Simulation summary

A defect pair of Sn replacing Ga and interstitial H in indium gallium zinc oxide InGaZnO4 (space group P2/m) (ordered cation arrangement, net magnetization 1 μB (q = +1), 0 μB (q = 0), local-minimum rather than ground-state structure for q = 0) was studied in DD-r²SCAN (remark: one charge is never the lowest (negative U); the pair isn't bound at some charges; such values missed their lab check), where its relaxation energy (charge +1, from the geometry of charge 0) equals 1.45 eV.
The reaction O-AlCl2* + H2O → O-AlCl(OH)* + HCl (co-reactant's ligand exchange; following O-H* + AlCl3 → O-AlCl2* + HCl; the grafted Al is bonded to one O and one OH of the surface) on hydroxylated α-cristobalite SiO2(101) with 4.9 single silanols per nm² (1.63 nm² slab cell) was studied in transition-state theory on HSE06-D3(BJ)//r²SCAN+rVV10 (remark: r2SCAN+rVV10 missed its lab check on barriers; a higher saddle may lie on the way; the products lie above the transition state), where its log10 of the rate constant of crossing the barrier in s⁻¹ (from the adsorbed state, 400 °C) equals 3.8.
Within harmonic transition-state theory on r²SCAN+rVV10//rev-vdW-DF2, PH* → H* + P* on Si-terminated tetragonal MoSi2(112) (remark: the same calculation in rev-vdW-DF2 missed its lab check on barriers; the surface itself rearranges; the barrier may be too low, as DFT didn't follow the whole path) is found to have a log10 of the forward rate constant in s⁻¹ (200 °C) of 11.5, a log10 of the forward rate constant in s⁻¹ (300 °C) of 11.7, a log10 of the forward rate constant in s⁻¹ (400 °C) of 11.9 and a log10 of the backward rate constant in s⁻¹ (300 °C, per site at unit coverages) of 4.5.
Trichloro(cyclopentadienyl)hafnium adsorbed on a full inhibitor layer of bis(dimethylamino)dimethylsilane (bound by SiMe2(NMe2)2 + H* → SiC4H12N* + C2H7N; 1.7 per nm²) on a-HfO2 (6.7 OH/nm²) (lateral cell area: 1.19 nm²) was studied in optB88-vdW//r²SCAN+rVV10 (remark: not checked against measurements; one patch of a glass that a learned potential made), where its molecular adsorption energy (negative if bound) equals -0.73 eV.
the gas-phase dissociation ZnH(tBu) → Zn(tBu) + H was studied in PBE0-D3(BJ)//ωB97X-D3(BJ) (remark: not checked against measurements), where its bond dissociation energy at 0 K equals 3.02 eV.
D0a NbNi3 (r2SCAN cell and atomic positions, with b > c > a) was studied in DFT-HSE06, where its mean Fermi velocity equals 4.83 ×10⁵ m/s.
Within RPBE ΔSCF on r²SCAN+rVV10 geometries, a C atom (bonded to H, O and 2 C) of intact adsorbed iPrOH on bare NiSi (010) substrate (Pnma axes, b < a, c) (areal coverage of 0.89 per square nanometer) (remark: not checked against measurements; the thin slab distorts; the surface is metastable, as it has a lower form) is found to have a core-level C 1s binding-energy shift (relative to C bonded to H, O and 2 C in gaseous iPrOH, after adding the adsorbate-free surface's work function) of -0.56 eV.
The band of the antisymmetric As-H stretch of AsH2 bonded to Ge (one mode per cell) at the reacting site after the step AsH3(g) → AsH2* + H* (at the two atoms of one dimer (bare Ge and bare Ge)) on otherwise H-covered Si(001)-2×1 (2.4 nm² cell) was studied in DFT-PBEsol (remark: the product may have lower forms), where its mean length of the stretching bonds equals 1.534 Å.
Within DFT-r2SCAN, a free-standing (111) slab, 2.38 nm thick, of Au (space group Fm-3m) (10-layer slab at 300 K, current in the [10-1] direction) (remark: not checked against measurements) is found to have a ballistic conductance per width (Fermi level shifted by -0.2 eV) of 26.9 G₀/nm, a ballistic conductance per width (Fermi level shifted by -0.1 eV) of 27.3 G₀/nm, a ballistic conductance per width (Fermi level shifted by +0.1 eV) of 28.1 G₀/nm and a ballistic conductance per width (Fermi level shifted by +0.2 eV) of 28.4 G₀/nm.
Within r²SCAN-D4//ωB97X-D3(BJ), the dissociative attachment of a free electron to CHFBrI (gas phase, products CHFI⁻ and Br) (remark: not checked against measurements) is found to have a thermochemical threshold energy at 0 K of 1.23 eV.
the elementary step cyclo[CCHCHCHCHCH]_ads → cyclo[CCCHCHCHCH]_ads + H_ads at the Si-terminated Mo3Si(110) surface was studied in RPBE//rev-vdW-DF2 (remark: not checked against measurements), where its reaction energy (each species adsorbed separately) equals 0.28 eV.
An O atom (bonded to C, and to 2 Mo of the surface) of intact adsorbed acetone on 0.5 ML O(3-fold hollow)/Mo(110)-(2×1) (areal coverage of 0.89 per square nanometer) was studied in r²SCAN+rVV10, where its bond length O-C equals 1.25 Å, its shortest bond length O-Mo (to the surface) equals 2.19 Å, its longest bond length O-Mo (to the surface) equals 2.26 Å and its height above the adsorbate-free surface's top heavy atom equals 0.7 Å.
Within DFT-r2SCAN, Si at the Σ9 (114)[1-10] symmetric tilt grain boundary in bcc W (one solute atom per 0.85 nm²) (remark: only its sign was checked against measurements) is found to have a Rice-Wang change in the work of separation per solute atom (negative if embrittling) (solute left where the cleavage finds it) of -1.06 eV and a change in the work of separation per area (solute left where the cleavage finds it) of -0.20 J/m².
Within PBE0-D3(BJ)//ωB97X-D3(BJ), the InH + F channel of gas-phase InHF dissociation (remark: not checked against measurements) is found to have a bond dissociation energy at 0 K of 3.56 eV.
A Zn atom (bonded to 4 O; 2.41 Å from the defect) at an O vacancy holding one H (charge +1; as H on metal; the missing O was bonded to 2 In and 2 Zn; nearest metals Zn at 1.9 Å, In at 2.0 Å, In at 2.2 Å, Zn at 2.4 Å and Zn at 3.0 Å) in amorphous In-Ga-Zn oxide (In:Ga:Zn = 5:1:6) was studied in DFT-r2SCAN (remark: such values missed their lab check; a learned potential made the glass), where its quadrupole coupling C_Q of ⁶⁷Zn equals 44.8 MHz and its field-gradient asymmetry η equals 0.28.
Within detailed balance with unit sticking on rev-vdW-DF2, SiCl2/TiSi(210) (Si termination, lattice parameters b < c < a) (remark: this method missed its lab check on binding energies) is found to have a log10 of the desorption rate constant in s⁻¹ (200 °C) of -8.4, a log10 of the desorption rate constant in s⁻¹ (300 °C) of -4.0 and a log10 of the desorption rate constant in s⁻¹ (400 °C) of -1.0.
hcp Os was studied in RPBE, where its lattice constant a equals 2.7639 Å and its lattice constant c equals 4.3605 Å. In experiments on it, a = 2.735, c = 4.318 Å (hcp).
BO* → B* + O* on Al-terminated Al3Ti(110) was studied in optB88-vdW//rev-vdW-DF2 (remark: the same calculation in rev-vdW-DF2 missed its lab check), where its activation barrier from the adsorbed reactant equals 1.19 eV.
a 4-layer stack of BN in Ab Bc Ca Bc stacking (stacking listed bottom to top, anions in uppercase) was studied in optB86b-vdW (remark: not checked against measurements), where its spacing between the facing atomic planes of layers 1 and 2 (from the bottom) equals 3.259 Å, its spacing between the facing atomic planes of layers 2 and 3 (from the bottom) equals 3.250 Å and its spacing between the facing atomic planes of layers 3 and 4 (from the bottom) equals 3.258 Å.
Within HSE06 (partly with r²SCAN force constants) + T-matrix and Boltzmann transport, F replacing C in 4H-SiC (4H structure, h site of the C sublattice, defect charge +3, 1 × 10^20 defects per cm³, scattering by free carriers omitted, mean over directions) (remark: the same calculation in r2SCAN missed its lab check on dopants that give free carriers; the defect's scattering is probably a little low; rough, as a distortion around the defect is nearly unstable) is found to have a lattice thermal conductivity at 200 K of 295 W/(m K), a lattice thermal conductivity at 400 K of 145 W/(m K) and a lattice thermal conductivity at 600 K of 101 W/(m K).
Ti-substituted Pbca HfO2 (antipolar orthorhombic), Ti/(all cations) = 6.25% (+3% biaxial strain relative to the polar phase's (111) plane, lowest-energy orientation for this phase, one Hf30Ti2O64 SQS cell) was studied in r²SCAN+rVV10 (remark: not checked against measurements), where its energy relative to the polar Pca21 film equals 14.9 meV per formula unit.
Al(N(CH3)2)(C2H5)2 adsorbed at the (110) face of Al3Ta with Al termination was studied in detailed balance with unit sticking on optB88-vdW//rev-vdW-DF2 (remark: the same calculation in rev-vdW-DF2 missed its lab check on binding energies; some starts fell apart, so it may be short-lived), where its log10 of the desorption rate constant in s⁻¹ (200 °C) equals -1.8, its log10 of the desorption rate constant in s⁻¹ (300 °C) equals 2.0 and its log10 of the desorption rate constant in s⁻¹ (400 °C) equals 4.6.
gaseous N(OH) (name: hydroxonitrogen) was studied in B2GP-PLYP-D3(BJ)//ωB97X-D3(BJ) (remark: the singlet is spin-contaminated, so the true gap may differ much), where its electronic energy of the singlet relative to the triplet equals 0.44 eV.
aqueous [BF(OH)2-OH]⁻ (starting structure, before any attack on the bond at the dash) was studied in B3LYP-D4/C-PCM, where its B-O distance (bond to the leaving group) equals 1.460 Å.